First-principles data

1. gas-phase dissociative electron attachment e⁻ + GeMe2(OH)2 → GeMe2(OH) + OH⁻: r2SCAN-D4//ωB97X-D3(BJ) (remark: not checked against measurements) thermodynamic threshold energy at 0 K 2.81 eV
2. H/Si0.5Ge0.5(100)-(2×1) with two H per dimer (one on each atom), loss peak (mostly the Si-H stretch of SiH bonded to two Ge and Si) in the infrared difference spectrum (after less before, reacting groups only, field normal to the surface, 20 cm-1 line width) of the step Si-H* + Hf(NMe2)4 → Si-Hf(NMe2)3* + HNMe2, cell area 1.2 nm²: r2SCAN+rVV10 (remark: not checked against measurements; this method's intensities are noisy on Si and Ge, and weak ones by twofold or more; one random arrangement of the alloy; the product may have lower forms) magnitude of the negative IR difference peak per cell, as the intensity of one line of equal height 57 km/mol
3. gaseous MoF2⁺, quartet, cation of: molybdenum difluoride: ωB97X-D3(BJ) Hirshfeld partial charge on molybdenum 1.33 e, Hirshfeld charge q(F) per atom -0.17 e, Mo Hirshfeld spin population 2.78, Hirshfeld spin population on each F atom 0.11
4. AlI3 on Mo(111): rev-vdW-DF2 ΔE_ZPE upon adsorption 0.01 eV, q_ads (Bader) -0.46 e, work-function difference between the surface with and without the adsorbate, one adsorbate per 1.2 nm² 0.28 eV, ω_max of the adsorbate (harmonic) 255 cm-1